Simulation summary

Q: What does ωB97X-D3(BJ) give for gaseous MnCp2⁻ (singlet, anion of: bis(cyclopentadienyl)manganese)?
A: The distance from central Mn to ligand C is 2.070 Å and the Cp(centroid)–Mn–Cp(centroid) angle is 180 deg.

Task: estimate the ωB97X-D3(BJ) result for gaseous MnCpF (name: (cyclopentadienyl)fluoromanganese).
Answer: distance from central Mn to ligand C 2.342 Å, d(Mn–F) 1.829 Å and angle subtended at Mn by the cyclopentadienyl ring centre and the F atom 180 deg